Computed values

gaseous SrMe2, name: dimethylstrontium | ωB97M-V//ωB97X-D3(BJ) | contribution of strontium 5s atomic orbitals to the molecular orbital holding the excess electron in the relaxed anion 57 % | contribution of carbon 2p atomic orbitals to the molecular orbital holding the excess electron in the relaxed anion 6 % | fraction of the relaxed anion's excess-electron orbital outside the occupied free-atom shells 35 % | root-mean-square (RMS) radius of the orbital occupied by the extra electron in the geometry-optimized anion 3.5 Å
gaseous SrH2, name: strontium dihydride | ωB97M-V//ωB97X-D3(BJ) | contribution of strontium 5s atomic orbitals to the molecular orbital holding the excess electron in the relaxed anion 44 % | contribution of hydrogen 1s atomic orbitals to the molecular orbital holding the excess electron in the relaxed anion 13 % | fraction of the relaxed anion's excess-electron orbital outside the occupied free-atom shells 43 % | root-mean-square (RMS) radius of the orbital occupied by the extra electron in the geometry-optimized anion 3.3 Å